rhombohedral Ca2Co3Au (R-3m, rhombohedral) (+2% biaxial strain in (10-10), no Poisson relaxation) was studied in r2SCAN (remark: without LO-TO splitting), where its ω_max(Γ) equals 230 cm⁻¹.
Within WC, Heusler ScCu2In (Fm-3m, cubic) (under biaxial strain of +2% in the (001) plane) is found to have a density of electronic states g(E) within roughly 0.2 eV on either side of the Fermi level of 0.383 states/eV per atom and an average vF of 5.830 10⁵ m/s.
Within rev-vdW-DF2, tetragonal BaInAlTe4 (P4/nbm, tetragonal) is found to have a mean atomic volume of 37 Å³/atom.
Rh2Ni3 (Immm) (-1% biaxial strain in the (100) plane) was studied in r2SCAN (remark: without LO-TO splitting), where its ω_max(Γ) equals 253 cm⁻¹.